{"formula": "YLuGe₂O₇", "sg": "C2, no. 5", "xc": "r²SCAN", "heat of formation [eV per atom]": -2.8}
{"formula": "TiCuB (titanium copper boride)", "sg": "Cmcm, no. 63", "xc": "optB88-vdW", "heat of formation [eV per atom]": -0.6}
{"formula": "ZrWGe₂Si₂", "sg": "P4mm, no. 99", "xc": "WC", "remark": "doubtful: it includes the strain energy of another functional's geometry", "heat of formation [eV per atom]": -0.3}
{"formula": "Ca₃Ag₂Al intermetallic", "sg": "P4/mmm, no. 123", "xc": "r2SCAN+SOC", "heat of formation [eV per atom]": -0.3}
{"formula": "AgAuAlGaSe₄", "sg": "I-4, no. 82", "xc": "PET-OMAD-S (machine-learned potential)", "heat of formation [eV per atom]": -0.4}
{"formula": "Ba₄SeTe₃", "sg": "Pmmm, no. 47", "xc": "r²SCAN", "heat of formation [eV per atom]": -2.2}
{"formula": "La₂PtPd intermetallic", "sg": "Fm-3m, no. 225", "xc": "OFR2", "heat of formation [eV per atom]": -0.9}
{"formula": "Li₂TlI₃ (lithium thallium iodide)", "sg": "P-4m2, no. 115", "xc": "PBEsol", "heat of formation [eV per atom]": -1.1}
{"formula": "TlMgGaI₂Br₄", "sg": "C2, no. 5", "xc": "LDA", "heat of formation [eV per atom]": -1.4}
{"formula": "Mg₃ZrTi₂Pd₆ intermetallic", "sg": "Immm, no. 71", "xc": "PET-OMAD-S (machine-learned potential)", "heat of formation [eV per atom]": -0.6}
{"formula": "MgScNO", "sg": "P4/mmm, no. 123", "xc": "r²SCAN", "heat of formation [eV per atom]": -2.5}
{"formula": "Ta₂Hf₅ intermetallic", "sg": "I4/mmm, no. 139", "xc": "HSE06", "heat of formation [eV per atom]": 0.1}